LDA gives antipolar orthorhombic (Pbca) Hf0.5Zr0.5O2 with Ba on 3.12% of the cation sites and compensating vacancies on 1.56% of the O sites (clamped to the polar phase's (111) plane at -1% biaxial strain, in its own lowest orientation, one quasi-random Zr16Hf15BaO63 cell) (remark: not checked against measurements) a relative energy (polar Pca2_1 film = 0) of -20.9 meV per formula unit.